Computed values

Within DFT (r2SCAN), CdTi2O5 in Cmcm is found to have an enthalpy of formation of -2.74 eV/atom. SrMgTiPt2 in I-4m2 was studied in LDA+SOC, where its N(E) within ~0.2 eV of EF equals 0.870 states/eV per atom. Within hybrid DFT (HSE06), LaSc2In3Te6 in Cm is found to have a directional harmonic mean hole mass ⟨1/mh*⟩⁻¹ of 0.217 m0, a max. Γ phonon freq. (computed cell) of 219.1 1/cm and a ΔH_mix relative to ScInTe2 (R3m) and LaInTe2 (R3m) of 12.74 meV atom⁻¹. LiNbSeO6 in R3 was studied in DFT-PBEsol, where its CBM effective mass equals 0.80 m0. Within rVV10, TiSTe in R-3m is found to have a single-crystal elastic constant C33 of 42.00 GPa, a single-crystal elastic constant C44 of 8.52 GPa and a Poisson's ratio (Voigt–Reuss–Hill average) of 0.276. ReMoB2 in Amm2 was studied in PET-OMat-S (machine-learned potential), where its lowest ω_opt(Γ) (< 0 if imaginary) equals 157.7 1/cm. Ga3Al2AsSb4 in Imm2 (+1.5% axial strain along [010] at fixed cross-section) was studied in evGW0@r2SCAN, where its calculated direct band gap equals 1.014 eV. Within r2SCAN+SOC, Nb4C2PS in P-6m2 is found to have a volume per atom of 13.7 Å³/atom. Within TM, AlNbO4 (aluminum niobate) in I41md is found to have an enthalpy of formation of -2.87 eV/atom. Within hybrid DFT (HSE06), Ga2Al2PBi3 in R3m is found to have a calculated bandgap energy of 0.00 eV. Within LDA (VWN), Hf3Zr3Rh4Cu2 in I4/mmm (remark: doubtful: it includes the strain energy of another functional's geometry) is found to have a ΔH_mix relative to Hf3Rh2Cu (P4/mmm) and Zr3Rh2Cu (P4/mmm) of 0.425 meV atom⁻¹. BeGePAs in Cc was studied in DFT (LDA), where its volume per atom equals 18.0 Å³/atom. Within hybrid DFT (HSE06), CsBaCl3 in P4/mbm is found to have a max. Γ phonon freq. (computed cell) of 212.6 1/cm. Within DFT-PBEsol, Ba2Au4ZnGaIn2 in C222 (biaxial ε∥ = +1%, (001) plane) is found to have a lowest ω_opt(Γ) (< 0 if imaginary) of 23.01 1/cm. zinc-blende beryllium selenide (biaxial ε∥ = +2.4%, (111) plane) was studied in AM05, where its strain energy equals 10.79 meV atom⁻¹ and its average of the two in-plane principal stresses (tension taken as positive) equals 4.068 GPa. SrMn2P2 in Fmmm was studied in hybrid DFT (HSE06) (remark: doubtful), where its volume per atom equals 21.7 Å³/atom. Within r2SCAN+rVV10, WCo in Pmma is found to have a N(E) within ~0.2 eV of EF of 0.810 states/eV per atom and an average vF of 4.033 10⁵ m/s. Within DFT (r2SCAN), ScInN2 in R-3m (P = 10 GPa) is found to have a ΔV/V0 of -4.452 %. Within hybrid DFT (HSE06), Ba2SeH2 in P-3m1 (at the lattice parameters of Sr2SeH2) is found to have a calculated bandgap energy of 2.78 eV. Within PET-OMAD-S+D3(BJ) (machine-learned potential), GaBrCl2 in P1 (remark: without LO-TO splitting) is found to have an ω_max(Γ) of 299 1/cm. YNiGe in P4/nmm was studied in DFT-PBEsol, where its bulk resistivity at room temperature equals 76.8 μΩ·cm. TaNbCo4Al6 in I4/mmm was studied in hybrid DFT (HSE06), where its volume per atom equals 12.9 Å³/atom. Within hybrid DFT (HSE06), Ta4Ru3Al in P4/mmm is found to have a calculated bandgap energy of 0.00 eV. Within DFT-PBEsol, TcPd2PtO6 in Cmmm is found to have a compression modulus of 211 GPa. Within DFT-PBEsol, In3GaP3Sb in R3m is found to have a compression modulus of 62 GPa. Within DFT-PBEsol, PdAuSn in I4mm (at the lattice parameters of AgAuSn) is found to have a c-axis resistivity–mean free path product of 11.09 10⁻¹⁶ Ω m². Cd4SSe2Te in R3m was studied in Stillinger-Weber (force field), where its volume per atom equals 28.4 Å³/atom. Within RPA@r2SCAN, La2NiSn in R3m is found to have an enthalpy of formation of -0.39 eV/atom. Within SOGGA, CuGe2Sb3 in Cm is found to have a volume per atom of 27.1 Å³/atom. BaMgAl3 in I-4m2 was studied in HISS, where its lowest ω_opt(Γ) (< 0 if imaginary) equals 112.8 1/cm. Within DFT (r2SCAN), PtGe2 (platinum digermanide) in Pnnm (+2.4% [001] uniaxial strain) is found to have a N(E) within ~0.2 eV of EF of 0.398 states/eV per atom, a strain energy of 1.920 meV atom⁻¹ and a uniaxial stress σ (positive in tension) of 1.083 GPa. MnW3V8 in P-4m2 was studied in SevenNet-0 (machine-learned potential), where its transverse sound velocity vt of the polycrystalline aggregate equals 1.735 km s⁻¹ and its elastic-constant Debye temperature TD equals 243.8 K.